Simulation summary

CdCl2-type CdBr2 (R-3m) (+4.5% uniaxial strain along [11-20]) was studied in r2SCAN+D3(BJ), where its E$_{strained}$ − E$_{unstrained}$ equals 6.466 meV atom⁻¹ and its σ$_{uniaxial}$ (tensile > 0) equals 1.620 GPa. sphalerite ZnTe (under biaxial strain of -0.5% in the (110) plane) was studied in bond-order (force field), where its E$_{strained}$ − E$_{unstrained}$ equals 0.393 meV atom⁻¹ and its average in-plane stress (tensile positive) equals -0.462 GPa. C1 Si1 (Cmmm) (shear strain of +4.5% between the [010] and [100] directions) was studied in DFT-LDA, where its E$_{strained}$ − E$_{unstrained}$ equals 1.242 meV atom⁻¹ and its shear stress equals 0.668 GPa. cubic InP (F$\bar{4}$3m) (uniaxial [110] strain of -2.4%) was studied in PET-MAD-S 1.6 (machine-learned potential), where its E$_{strained}$ − E$_{unstrained}$ equals 4.240 meV atom⁻¹ and its σ$_{uniaxial}$ (tensile > 0) equals -2.126 GPa.